1. C6H6_ads on ruthenium (10-11): detailed balance with unit sticking on RPBE//rev-vdW-DF2 (remark: the same calculation in rev-vdW-DF2 missed its lab check on binding energies) log10(k_d/s⁻¹) for desorption at 200 °C 8.2, log10(k_d/s⁻¹) for desorption at 300 °C 9.7, log10(k_d/s⁻¹) for desorption at 400 °C 10.8
2. cyclo[CH2CH2CH2CHCH] adsorbed on Si-terminated tetragonal MoSi2(112): detailed balance with unit sticking on optB88-vdW//rev-vdW-DF2 (remark: the same calculation in rev-vdW-DF2 missed its lab check on binding energies) log10(k_d/s⁻¹) for desorption at 200 °C 4.2, log10(k_d/s⁻¹) for desorption at 300 °C 6.6, log10(k_d/s⁻¹) for desorption at 400 °C 8.3
3. Mo((CH3)3CN)2(N(CH3)2)2 adsorbed on Mo(111): detailed balance with unit sticking on optB88-vdW//rev-vdW-DF2 (remark: the same calculation in rev-vdW-DF2 missed its lab check on binding energies; some starts fell apart, so it may be short-lived) log10(k_d/s⁻¹) for desorption at 200 °C -25.9, log10(k_d/s⁻¹) for desorption at 300 °C -17.2, log10(k_d/s⁻¹) for desorption at 400 °C -11.1
4. CH3CH2NHCH3_ads on rhodium (111): detailed balance with unit sticking on rev-vdW-DF2 (remark: this method missed its lab check on binding energies) log10(k_d/s⁻¹) for desorption at 200 °C 2.9, log10(k_d/s⁻¹) for desorption at 300 °C 5.4, log10(k_d/s⁻¹) for desorption at 400 °C 7.1
5. SiFI3 adsorbed on Si-terminated t-WSi2(112): detailed balance with unit sticking on r2SCAN+rVV10//rev-vdW-DF2 (remark: the same calculation in rev-vdW-DF2 missed its lab check on binding energies) log10(k_d/s⁻¹) for desorption at 200 °C 9.8, log10(k_d/s⁻¹) for desorption at 300 °C 11.0, log10(k_d/s⁻¹) for desorption at 400 °C 11.8
6. SiH3F* on Si-terminated Mo5Si3(110): detailed balance with unit sticking on RPBE//rev-vdW-DF2 (remark: the same calculation in rev-vdW-DF2 missed its lab check on binding energies) log10(k_d/s⁻¹) for desorption at 200 °C 10.1, log10(k_d/s⁻¹) for desorption at 300 °C 11.2, log10(k_d/s⁻¹) for desorption at 400 °C 11.9
7. CH3CH(CH3)OH(ads) on the mixed Si–Ti termination of C54-TiSi2(131) (unit cell edges a < b < c): detailed balance with unit sticking on rev-vdW-DF2 (remark: this method missed its lab check on binding energies) log10(k_d/s⁻¹) for desorption at 200 °C 1.4, log10(k_d/s⁻¹) for desorption at 300 °C 4.0, log10(k_d/s⁻¹) for desorption at 400 °C 5.7
8. CH3NCH2 adsorbed on Si-terminated Mo3Si(110): detailed balance with unit sticking on RPBE//rev-vdW-DF2 (remark: the same calculation in rev-vdW-DF2 missed its lab check on binding energies) log10(k_d/s⁻¹) for desorption at 200 °C 11.7, log10(k_d/s⁻¹) for desorption at 300 °C 12.8, log10(k_d/s⁻¹) for desorption at 400 °C 13.5
9. Al(C2H5)2F(ads) on NiAl(110) with Al/Ni termination: detailed balance with unit sticking on optB88-vdW//rev-vdW-DF2 (remark: the same calculation in rev-vdW-DF2 missed its lab check on binding energies) log10(k_d/s⁻¹) for desorption at 200 °C 1.7, log10(k_d/s⁻¹) for desorption at 300 °C 4.5, log10(k_d/s⁻¹) for desorption at 400 °C 6.5
10. AlClF2(ads) on RhAl(110) with Al/Rh termination: detailed balance with unit sticking on r2SCAN+rVV10//rev-vdW-DF2 (remark: the same calculation in rev-vdW-DF2 missed its lab check on binding energies; some starts fell apart, so it may be short-lived) log10(k_d/s⁻¹) for desorption at 200 °C -6.6, log10(k_d/s⁻¹) for desorption at 300 °C -2.5, log10(k_d/s⁻¹) for desorption at 400 °C 0.3
11. SiCl2 adsorbed on Ir(111): detailed balance with unit sticking on RPBE//rev-vdW-DF2 (remark: the same calculation in rev-vdW-DF2 missed its lab check on binding energies) log10(k_d/s⁻¹) for desorption at 200 °C -9.9, log10(k_d/s⁻¹) for desorption at 300 °C -5.2, log10(k_d/s⁻¹) for desorption at 400 °C -1.9
12. SiH3N(C(CH3)(NCH3))(CH3)* on Ni-terminated δ-Ni2Si(100) (b < a < c setting): detailed balance with unit sticking on RPBE//rev-vdW-DF2 (remark: the same calculation in rev-vdW-DF2 missed its lab check on binding energies; some starts fell apart, so it may be short-lived) log10(k_d/s⁻¹) for desorption at 200 °C 4.5, log10(k_d/s⁻¹) for desorption at 300 °C 7.2, log10(k_d/s⁻¹) for desorption at 400 °C 9.0